Computed values

pristine Cu(111), surface Cu atom (bonded to 9 Cu, and to N of the adsorbate; 0.2 Å above the adsorbate-free surface's top heavy atom; one of 2 alike) beside the adsorbed product of the step SiMe3(NMe2) → SiMe3* + NMe2*, coverage 1.14 per nm²
functional: PBEsol ΔSCF on r2SCAN+rVV10 geometries
remark: its lab check passed, but had no case like this; the product may have lower forms
Cu 2p3/2 BE (vs. EF, one-point calibration to experiment): 932.49 eV
EB(Cu 2p3/2) − EB(substrate Cu 2p3/2): -0.32 eV